First-principles data

Calculations on n-type conduction in HgCd2Se2S (space group Cmc2_1, no. 36) with HSE06+SOC yield a Seebeck coefficient at 600 K (doping 1e+18 per cm³) of -296 μV/K and a Seebeck coefficient at 600 K (doping 1e+19 per cm³) of -126 μV/K. Calculations on Dy4CrGa12 (space group Im-3m, no. 229) with r2SCAN meta-GGA yield a highest mode slope of 6.4 cm-1/GPa, a highest mode Gruneisen parameter of 2.11, a least Gruneisen parameter of modes from 50 cm-1 of 1.4 and a bulk modulus of 80 GPa. With r2SCAN meta-GGA, we obtain for BaAl2GeS6 (space group P1, no. 1) a mean on site force constant (Ba) of 27 N/m, a mean on site force constant (Al) of 217 N/m, a mean on site force constant (Ge) of 275 N/m and a mean on site force constant (S) of 148 N/m. With r²SCAN+rVV10, we obtain for Ca6S5 (space group C2/m, no. 12) a mean on site force constant (Ca) of 85 N/m and a mean on site force constant (S) of 94 N/m. With r²SCAN+rVV10, we obtain for Ba2Sr2BiSbO (space group I4mm, no. 107) a vibrational free energy (50 K) of 20 meV/atom, a vibrational free energy (100 K) of 13 meV/atom, a vibrational free energy (200 K) of -16 meV/atom, a vibrational free energy (298 K) of -56 meV/atom, a vibrational free energy (600 K) of -223 meV/atom and a vibrational free energy (1000 K) of -504 meV/atom. Calculations on SrAg2GeS4 (space group I222) with r²SCAN+SOC (remark: The undoped crystal's own electrons and holes change the coefficient by 10 μV/K or more up to 10¹⁸ per cm³ at 900 K, and the second set's often at heavier doping and lower temperature too. Those values hang on the gap, and on giving electrons and holes the same relaxation time. r2SCAN usually makes a gap too narrow. HSE06 gives these bands a gap of 1.41 eV) yield a undoped Seebeck coefficient with scattering by density of states (600 K) of -406 μV/K and a undoped Seebeck coefficient with scattering by density of states (900 K) of -217 μV/K. With r²SCAN+rVV10, we obtain for Sr2CaBi2 (space group P-3m1, no. 164) (calculated at 600 K) a frequency below which heat is carried (50%) of 29 cm-1 and a frequency below which heat is carried (90%) of 117 cm-1. With r²SCAN+rVV10, we obtain for Mn2TiS6 (space group P-3m1, no. 164) a nearest neighbours (Mn–S) of 2.34 Å and a nearest neighbours (Ti–S) of 2.41 Å. Calculations on Ba2Pt3O8 (space group C2/m, no. 12) with r2SCAN meta-GGA yield an electronic permittivity of 5.31, an ionic permittivity of 4.66, a refractive index of 2.30, a birefringence of 0.431, a reflectance below the gap of 0.156 and an electronic polarisability of 28.1 Å³ per formula unit. Calculations on Ag2MgTiS4 (space group I-4, no. 82) with r2SCAN meta-GGA yield an isochoric specific heat at 298 K of 0.433 J/(g K). Calculations on CdAs2O6 (space group P-31m) with r2SCAN meta-GGA yield a rms displacement along one axis at 0 K (Cd) of 0.037 Å, a rms displacement along one axis at 0 K (As) of 0.032 Å and a rms displacement along one axis at 0 K (O) of 0.051 Å. With r²SCAN+rVV10, we obtain for CuS2F (space group C222_1, no. 20) (calculated at 300 K) a median speed (heat carriers along the best direction) of 2.1 km/s and a median lifetime (heat carriers along the best direction) of 2.2 ps.